compound	symmetry	case	functional	computed band gap [eV]
InPd2BaGe(100)	P4/nmm	4.5 Å film	DFT-HSE06	0.00
Sr2Ca6Si3Ge	Pm	-	DFT-r2SCAN	0.65
AuK2I3Br2	P-1	-	DFT-HSE06	0.70
In5P3Sb2(100)	C2	9.7 Å film	HISS+SOC	1.58
Sn3Ag2Se8	C2/m	-	HISS	0.00
FeCr2S4	C2/m	-	DFT-HSE06	0.00
NiPd2Te6(10-10)	P-31m	17.9 Å film	DFT-HSE06	0.00
GaNiTi4N2(11-20)	P-6m2	4.4 Å film	DFT-HSE06	0.00
Ti3Mo3Al2	R32	-	DFT-PBEsol	0.00
V4Sr5O15	P-3m1	-	DFT-PBEsol	1.33
In3Al2PSb4	R3m	-	DFT-PBEsol	0.00
Hf3RuPd2	P4/mmm	(110) surface, 9.0 Å film	HISS	0.00
BiSb3Se6	P21/m	-	DFT-HSE06	0.83
Zn3BeSe4(100)	I-42m	13.8 Å film	DFT-HSE06	1.90
Sn2Se3	R-3m	sheet, 2 layers	HISS	0.00
AlInAsSb(11-20)	P3m1	8.6 Å film	HLE16	1.54
Bi2OSF2	Pmc21	(110) surface, 10.3 Å film	HISS+SOC	3.16
VRh8	I4/mmm	-	optB86b-vdW	0.00
AlCd2AgSe4	I-42m	-	SCAN+rVV10	1.16
SnLa2MgO6(11-20)	R-3	11.4 Å film	DFT-HSE06	4.34
Ta4Au	-	(001) film, about 11 Å thick ({110} on the underlying cubic axes)	BLYP	0.00
SnCs2Cl2At2(100)	I4/mmm	13.9 Å film	DFT-HSE06	2.44
VMnCsCl6(11-20)	P312	9.5 Å film	DFT-HSE06	2.33
Cd6ZnHg3Se2Te8	Pm	-	AK13	0.89